Simulation summary

compound, case, functional, remark, "log10 k (k in s⁻¹, reaction from the adsorbed state, 25 °C)", "log10 k (k in s⁻¹, reaction from the adsorbed state, 250 °C)", "log10 k (k in s⁻¹, reaction from the adsorbed state, 600 °C)"
(101) surface of α-cristobalite SiO2 with a single-silanol density of 4.9 nm⁻², "etch step (*O)3HfF + HF(g) → (*O)2HfF2···*OH (HF adding across the Hf-O back bond; Hf in place of the reacting Si atom), 1.63 nm² cell", transition-state theory on r2SCAN+rVV10, this method missed its lab check on barriers; a lower path may exist, 6.3, 9.2, 10.8